Q: What does WC give for LiMg2Sc2 (I4/mmm, No. 139) ((100) biaxial strain, ε = +3%)?
A: The density of states within about 0.2 eV of the Fermi level is 1.107 states/eV per atom.

Q: What does rMGGAC give for FeO6Sb2 (P-31m, No. 162) (P-31m atomic arrangement with 67% mixed pairs)?
A: The density of states within about 0.4 eV of the Fermi level is 0.312 states/eV per atom, the spin polarisation near the Fermi level is -94.95 % and the largest spin moment on one atom is 3.794 μB.

Task: estimate the GGA-PBEsol result for ordered Mo0.5W0.5N2 (P-6m2, No. 187) ((11-20) biaxial strain, ε = +1%) (remark: doubtful).
Answer: electron effective mass 0.87 m_e

Task: estimate the HSE06+D3(BJ) result for C24H20O4 (P21/c, No. 14).
Answer: calculated smallest direct gap 0.926 eV

Q: What does rev-vdW-DF2 give for ordered In0.125Ga0.875Se0.625S0.375 (P3m1, No. 156) ((0001) biaxial strain, ε = -3%)?
A: The hole mass (harmonic mean over directions) is 0.358 m_e, the energy relative to the unstrained cell is 16.65 meV/atom and the mean in-plane stress, positive in tension is -3.737 GPa.

Q: What does r2SCAN+D3(BJ) give for S3SeVW (P3m1, No. 156)?
A: The density of states within about 0.4 eV of the Fermi level is 0.188 states/eV per atom, the spin polarisation near the Fermi level is -43.23 %, the shear modulus (Hill average) is 37.16 GPa, the Young's modulus (Hill average) is 90.86 GPa, the elastic constant C11 is 210.0 GPa and the elastic constant C12 is 51.27 GPa.

Q: What does WC give for CGaMnNb (P-6m2, No. 187)?
A: The density of states within about 0.2 eV of the Fermi level is 0.654 states/eV per atom, the spin polarisation near the Fermi level is -1.34 %, the largest spin moment on one atom is 0.936 μB, the magnetocrystalline anisotropy (positive for an easy axis) is -0.025 meV/atom, the magnetocrystalline anisotropy per volume (positive for an easy axis) is -0.326 MJ/m³ and the orbital moment of the most magnetic element is 0.014 μB.

Task: estimate the HSE result for InPd2Pt6 (Imm2, No. 44).
Answer: volume 15.4 Å³/atom

Q: What does LDA give for V3Mo3Ge2 (Pmm2)?
A: The density of states within about 0.2 eV of the Fermi level is 0.422 states/eV per atom.

Q: What does MACE-MPA-0 (machine-learned potential) give for Al4MgY (F-43m, No. 216) (at the lattice parameters of CaMgAl4)?
A: The bulk modulus is 60 GPa.

Q: What does r2SCAN+D3(BJ) give for HfS4Se2Zr2 (Cm, No. 8)?
A: The calculated band gap is 1.04 eV.

Q: What does r²SCAN give for Pd5Sn (Pmmn) (on the lattice of Pd5Al)?
A: The calculated band gap is 0.00 eV.

Task: estimate the GGA-PBEsol result for triiron boride (Fe3B) (I-42m, No. 121) ((001) biaxial strain, ε = +1.5%).
Answer: volume 9.4 Å³/atom

Q: What does PBEsol+SOC give for Fe3MnN4 (P-43m, No. 215)?
A: The density of states within about 0.2 eV of the Fermi level is 0.712 states/eV per atom, the largest spin moment on one atom is 1.512 μB and the largest orbital moment on one atom, in size is 0.006 μB.

Q: What does r²SCAN give for CInN2Ti4 (P-6m2, No. 187)?
A: The density is 5.910 g/cm³, the mean distance to the nearest neighbour is 2.225 Å, the lattice constant a is 3.034 Å, the lattice constant c is 12.21 Å and the mean distance from the In site to its 12 nearest neighbours is 3.004 Å.

Q: What does LDA give for Pt8Ru (I4/mmm, No. 139)?
A: The density of states within about 0.2 eV of the Fermi level is 1.804 states/eV per atom.

Q: What does PET-OMat-S (machine-learned potential) give for half-Heusler ErNiBi (F-43m)?
A: The shear modulus (Hill average) is 54.06 GPa, the Young's modulus (Hill average) is 133.5 GPa, the elastic constant C11 is 170.0 GPa, the elastic constant C12 is 40.67 GPa, the elastic constant C44 is 47.94 GPa and the Poisson's ratio (Hill average) is 0.234.

Q: What does LDA give for HfNbRuNi (P4mm)?
A: The mean Fermi velocity is 3.009 10⁵ m/s.

Task: estimate the LDA+SOC result for AlPSSi (P3m1, No. 156).
Answer: hole mass (harmonic mean over directions) 0.571 m_e

Q: What does r²SCAN give for Nb5Se4 (I4/m, No. 87)?
A: The formation energy is -0.80 eV/atom.

Q: What does GGA-PBEsol give for Al2BaO6Zr (R32, No. 155)?
A: The formation energy is -3.03 eV/atom.

Q: What does HSE give for Co4FePt (P6/mmm, No. 191) (+3% [0001]/[11-20] shear strain)?
A: The density of states within about 0.2 eV of the Fermi level is 0.312 states/eV per atom, the spin polarisation near the Fermi level is -31.40 % and the largest spin moment on one atom is 3.336 μB.

Q: What does GGA-PBEsol give for SrPtBr6 (R-3)?
A: The static dielectric constant is 8.7.

Task: estimate the HSE06+D3 result for arsenic(V) chloride (AsCl5) (P63/mmc, No. 194) (at the lattice parameters of SbCl5).
Answer: calculated smallest direct gap 2.894 eV